First-principles data

CdTaNi2 (P4/mmm)
functional: GGA-PBEsol
density of states within about 0.2 eV of the Fermi level: 0.508 states/eV per atom
mean Fermi velocity: 4.003 10⁵ m/s
shear modulus (Hill average): 57.19 GPa
Young's modulus (Hill average): 152.2 GPa
elastic constant C11: 216.4 GPa
elastic constant C12: 152.1 GPa

Cu₂Se₃ (R3̄m, No. 166)
functional: rMS-RPBEl
density of states within about 0.2 eV of the Fermi level: 0.546 states/eV per atom

Ru₄WTi₅ (P4/mmm, No. 123)
functional: r2SCAN+rVV10
density of states within about 0.2 eV of the Fermi level: 0.405 states/eV per atom

AlRhU (P6̄2m, No. 189), +2.25% strain along the [0001] axis, no transverse cell relaxation
functional: TM
density of states within about 0.2 eV of the Fermi level: 1.234 states/eV per atom
spin polarisation near the Fermi level: 44.19 %
largest spin moment on one atom: 1.967 μB
experimental value: unstrained AlRhU (ZrNiAl type, P-62m): ordered moment = 0.94 μB (for U, polarized neutron diffraction)

Sn₂Ag₄MgSr (R3̄m, No. 166)
functional: GGA-PBEsol
density of states within about 0.2 eV of the Fermi level: 0.293 states/eV per atom

HfWZr2Si4 (Pmm2), on the lattice of HfWTi2Si4
functional: HSE
density of states within about 0.2 eV of the Fermi level: 0.400 states/eV per atom

FePtNi4 (C2/m), +5.4% shear strain between [001] and [010]
functional: BEEF-vdW
density of states within about 0.2 eV of the Fermi level: 0.814 states/eV per atom
spin polarisation near the Fermi level: -60.43 %
largest spin moment on one atom: 2.850 μB

ScRh4Ga3 (R-3m)
functional: GGA-PBEsol
density of states within about 0.2 eV of the Fermi level: 0.304 states/eV per atom
shear modulus (Hill average): 79.99 GPa
Young's modulus (Hill average): 211.5 GPa
elastic constant C11: 307.8 GPa
elastic constant C12: 149.8 GPa
elastic constant C13: 132.8 GPa

Ir3Co2 (I4/mmm)
functional: GGA-PBEsol
density of states within about 0.2 eV of the Fermi level: 1.244 states/eV per atom
spin polarisation near the Fermi level: 0.56 %
largest spin moment on one atom: 0.906 μB

In₃VTi₄ (I4/mmm, No. 139), uniaxially strained by +1% along [100]
functional: r2SCAN+SOC
density of states within about 0.2 eV of the Fermi level: 0.575 states/eV per atom
energy relative to the unstrained cell: 0.735 meV/atom
uniaxial stress, positive in tension: 0.950 GPa

RuPt2CoGe2 (P-6m2)
functional: r²SCAN
density of states within about 0.2 eV of the Fermi level: 0.821 states/eV per atom

Cr₅V₃ (P4/mmm, No. 123), biaxially strained by +2% in the (110) plane
functional: optB86b-vdW
density of states within about 0.2 eV of the Fermi level: 0.632 states/eV per atom